Calculations on a Ga atom (bonded to 5 O at 1.89 to 2.00 Å) in a-InGaZnO (In:Ga:Zn = 2:2:1) (defect-free, quenched sample 2) with r²SCAN (remark: such values missed their lab check; a learned potential made the glass) yield a ⁷¹Ga C_Q of 8.4 MHz and an EFG asymmetry parameter η of 0.07. Calculations on a B-for-N substitution (BN) in YAl₃N₄ in Cm (an ordered alloy, on the 2a site with 2 Al + 2 Y neighbours at a mean 1.99 Å, in the growth that favours it most, with chemical potentials relative to the elements of -0.57 eV for B and -2.89 eV for N) with r²SCAN with HSE06 band edges (remark: the host itself is unstable; the chemical potentials are unsure; an unsure finite-size correction; not checked against measurements) yield an E_f(q = +6, E_F = E_VBM) of -4.82 eV and an E_f(q = +4, E_F = E_VBM) of -4.37 eV. Calculations on yttrium-doped AlN, rocksalt phase, doping level 50% of cation sites (stress-free, one quasi-random Al24Y24N48 cell) with r²SCAN+rVV10 (remark: not checked against measurements) yield a lattice constant a of 4.614 Å. With r²SCAN+rVV10, we obtain for Cr-doped m-ZrO₂ (P21/c), 6.25 cat% Cr, with 1.56% compensating O vacancies (stress-free, one quasi-random Zr30Cr2O63 cell) (remark: not checked against measurements) a pseudocubic lattice parameter, shortest axis of 5.130 Å, a b_pc (a_pc ≤ b_pc ≤ c_pc) of 5.188 Å and a longest pseudocubic lattice constant of 5.315 Å. Calculations on a 5-atom Cu cluster on bare bixbyite In2O3(111) (unreacted with the surface) with rev-vdW-DF2 (remark: the same calculation in r2SCAN+rVV10 missed its lab check) yield an energy of the heaped or upright form less the flat-lying form of -0.22 eV. With r²SCAN+rVV10, we obtain for Sc-doped wurtzite AlN (33.3% of cations replaced), dopants in full columns along [0001] (stress-free, Al32Sc16N48 cell) (remark: this method missed its lab check) a k_t² of 18.7 %. Calculations on the etch step *Cu + *H → CuH(g) (the Cu is an adatom, and takes H from the terrace) on Cu(111) bearing 1.1 terrace H per nm² (0.88 nm² cell) with r²SCAN+rVV10 (remark: not checked against measurements) yield an energy of reaction with the products at infinite separation of 2.85 eV. With ωB97M-V/SMD//B3LYP-D4, we obtain for the second transition state in the aqueous oxidation of the Si-Si bond of Si(SiH3)2(OH)-SiH3 (a cluster model of silicon) by H2O2 with F⁻ (3 further explicit waters, etchant at 1 mol/L, its parts already together, multistep oxidation; at this point: Si-O forms, Si-Si breaks, O-O breaks and H transfer) a Wiberg bond index of the Si–Si bond to the leaving group of 0.76, a net atomic charge of the silicon centre from intrinsic atomic orbitals of 0.46 e, an IAO atomic charge on the departing Si atom of 0.61 e and a WBI(Si–O, forming) of 0.14.